Simulation summary

Within r²SCAN, monoclinic Bi$_3$GaS$_3$Te$_3$ (Pm) is found to have an onset of the high-absorption region (α ≥ 10/μm) of 1.806 eV, an optical reflectivity at a wavelength of 589 nm of 46.86 %, a real part of the complex refractive index at 589 nm of 4.970, an extinction coefficient at 589 nm of 1.330, a real part of the complex refractive index at 193 nm of 0.948 and an extinction coefficient at 193 nm of 1.571. Fe3IrN (Pm-3m) was studied in HSE06 (remark: doubtful: it includes the strain energy of another functional's geometry), where its heat of formation equals 0.00 eV/atom.